Calculated properties

Task: estimate the r2SCAN meta-GGA result for GaAl2As3 in P3m1, #156 (+1.5% (0001) biaxial strain, out-of-plane dimension fixed).
Answer: ΔE vs. the undeformed cell 5.849 meV/atom and mean in-plane stress σ∥ (positive = tensile) 2.644 GPa

Q: What does PET-MAD-S 1.6 (machine-learned potential) give for AlB3N4 in Pm, #6 (sheared by +3.6% between the [100] and [010] axes)?
A: The ΔE vs. the undeformed cell is 7.111 meV/atom and the τ is 8.215 GPa.

Task: estimate the DFT (PBEsol) result for InFe3O6 in R3, #146 (+2% (0001) biaxial strain, out-of-plane dimension fixed) (remark: doubtful).
Answer: ΔE vs. the undeformed cell 10.61 meV/atom

Q: What does rigid-ion Morse (force field) give for monoclinic ZrO2 in P2_1/c, #14 ((001) in-plane biaxial strain of +1.5%)?
A: The ΔE vs. the undeformed cell is 8.739 meV/atom and the mean in-plane stress σ∥ (positive = tensile) is 7.840 GPa.

Task: estimate the MACE-MPA-0 (machine-learned potential) result for WFe in Cmmm (-2.4% biaxial strain in the (001) plane).
Answer: ΔE vs. the undeformed cell 23.83 meV/atom and mean in-plane stress σ∥ (positive = tensile) -12.16 GPa

Task: estimate the PET-OMAD-S+D3(BJ) (machine-learned potential) result for HfZrCl8 in P2 (+1% biaxial strain in the (001) plane).
Answer: ΔE vs. the undeformed cell 0.597 meV/atom and mean in-plane stress σ∥ (positive = tensile) 0.358 GPa

Q: What does MACE-MPA-0 (machine-learned potential) give for TiO2 in Fd-3m (+1.2% biaxial strain in the (001) plane)?
A: The ΔE vs. the undeformed cell is 1.057 meV/atom and the mean in-plane stress σ∥ (positive = tensile) is 0.586 GPa.

Q: What does bond-order (force field) give for wurtzite CdTe ((11-20) in-plane biaxial strain of +2%)?
A: The ΔE vs. the undeformed cell is 5.326 meV/atom and the mean in-plane stress σ∥ (positive = tensile) is 1.244 GPa.